First-principles data

Zr2Zn3Ga in Pmm2, No. 25
functional: r²SCAN
DOS near EF (about ±0.2 eV): 0.463 states/eV per atom

Co2ZrGe2 in I4/mmm, No. 139
functional: HSE03
DOS near EF (about ±0.2 eV): 0.357 states/eV per atom
Voigt–Reuss–Hill shear modulus: 100.8 GPa
isotropic Young's modulus in the Voigt–Reuss–Hill (VRH) scheme: 254.9 GPa
C11: 294.6 GPa
C12: 123.8 GPa
C13: 119.0 GPa

ZrTaAlC in P63mc
functional: r²SCAN
DOS near EF (about ±0.2 eV): 0.319 states/eV per atom

BaCaCu in P4/nmm, No. 129
functional: GGA-PBEsol
DOS near EF (about ±0.2 eV): 0.976 states/eV per atom
Voigt–Reuss–Hill shear modulus: 10.42 GPa
isotropic Young's modulus in the Voigt–Reuss–Hill (VRH) scheme: 26.88 GPa
C11: 44.26 GPa
C12: 12.39 GPa
C13: 13.51 GPa

Hf2AgNi3Al2 in P-4m2
functional: HISS+SOC
DOS near EF (about ±0.2 eV): 0.439 states/eV per atom

SrMgAg2Ga2 in P-3m1, No. 164
functional: LDA (VWN)
DOS near EF (about ±0.2 eV): 0.411 states/eV per atom

Ti4AuSnC2 in P-6m2
functional: GGA-PBEsol
DOS near EF (about ±0.2 eV): 0.635 states/eV per atom
Voigt–Reuss–Hill shear modulus: 76.17 GPa
isotropic Young's modulus in the Voigt–Reuss–Hill (VRH) scheme: 197.5 GPa
C11: 279.2 GPa
C12: 114.3 GPa
C13: 91.85 GPa

Ag2Al in P-62m, No. 189
functional: HSE06
remark: doubtful: differences from other cells or methods may come from unequal k-meshes, smearings or other settings
DOS near EF (about ±0.2 eV): 0.240 states/eV per atom